HSE06 ΔSCF on r2SCAN+rVV10 geometries gives a surface Ti atom (bonded to 5 O, and to C of the adsorbate; 0.7 Å below the adsorbate-free surface's top heavy atom) beside intact adsorbed pyrrole on bare anatase TiO2(101) (coverage 0.86 per nm²) (remark: less sure, as electrons probably drifted into a level that the hole pulls down; less sure for a transition metal in a compound) a Ti 2p3/2 binding energy shift relative to the substrate peak of -0.19 eV.
RPBE ΔSCF on r2SCAN+rVV10 geometries predicts that a surface Ti atom (bonded to 5 N, and to O of the adsorbate; level with the adsorbate-free surface's top heavy atom) beside the adsorbed product of the step CoCp(CO)2 → Co(C5H5)(CO)* + CO* on bare TiN (100) substrate (areal coverage of 0.86 per square nanometer) (remark: its lab check passed, but had no case like this; the product may have lower forms) has a Ti 2p3/2 binding energy shift relative to the substrate peak of 0.26 eV.